Calculated properties

Task: estimate the transition-state theory on HSE06-D3(BJ)//r2SCAN+rVV10 result for the etch step (*O)3SiF + H2O(g) → (*O)2SiF(OH) + *OH (H2O breaking the Si-O back bond) on a-SiO2 surface, OH coverage 4.1 nm⁻² (at a site where one Si atom starts bonded to F at 1.58, O at 1.60, O at 1.61, O at 1.64 Å, 1.45 nm² cell) (remark: r2SCAN+rVV10 missed its lab check on barriers; a higher saddle may lie on the way; one patch of a glass that a learned potential made; one site of one small amorphous model; the reference surface relaxed to a lower form; the surface is metastable, as it has a lower form).
Answer: base-10 logarithm of the forward rate per unoccupied site in s⁻¹, from the gas at 1 Torr, 25 °C -9.8, base-10 logarithm of the forward rate per unoccupied site in s⁻¹, from the gas at 1 Torr, 250 °C -5.1, base-10 logarithm of the forward rate per unoccupied site in s⁻¹, from the gas at 1 Torr, 600 °C -2.4, lg(k/s⁻¹) at 25 °C, reactant already adsorbed -8.8, lg(k/s⁻¹) at 250 °C, reactant already adsorbed 0.1 and lg(k/s⁻¹) at 600 °C, reactant already adsorbed 4.7

Task: estimate the r2SCAN result for monoclinic (P21/c) ZrO2 with La on 12.5% of the cation sites and compensating vacancies on 3.12% of the O sites, with the dopants clustered on neighbouring sites (stress-free, Zr28La4O62 cell) (remark: a more distorted form of the stress-free monoclinic phase is lower).
Answer: ⟨ε^S⟩, static relative permittivity 24.8, smallest principal static relative permittivity, strain-clamped 21.0, intermediate principal component of the static permittivity tensor (clamped) 24.0 and highest principal static relative permittivity at constant strain 29.5

Task: estimate the HSE06-D3(BJ)//r2SCAN+rVV10 result for the reaction SiH4(g) → SiH3* + H* (dissociative adsorption) at the two atoms of one dimer (bare Si and bare Si) on otherwise Br-covered Si(001)-2×1 (2.36 nm² cell) (remark: r2SCAN+rVV10 missed its lab check on barriers).
Answer: forward reaction barrier from the adsorbed state 0.24 eV, transition-state energy relative to the separated reactants -0.46 eV, reverse activation barrier Ea(rev) 2.03 eV and maximum uphill energy along the reaction pathway, from any state to any later one 0.24 eV

Task: estimate the harmonic transition-state theory on optB88-vdW//rev-vdW-DF2 result for cyclo[C(C(CH)(CH3))CCHC(CH3)(O)CHCH](ads) + O(ads) → cyclo[C(C(C)(CH3))CCHC(CH3)(O)CHCH](ads) + OH(ads) on Ru(10-11) (remark: the same calculation in rev-vdW-DF2 missed its lab check on barriers).
Answer: base-10 logarithm of the per-site forward rate constant in s⁻¹ at 200 °C and unit coverages -4.7, base-10 logarithm of the per-site forward rate constant in s⁻¹ at 300 °C and unit coverages -1.5, base-10 logarithm of the per-site forward rate constant in s⁻¹ at 400 °C and unit coverages 0.7 and log10 of the backward rate constant in site⁻¹ s⁻¹ at 300 °C and unit coverages 1.8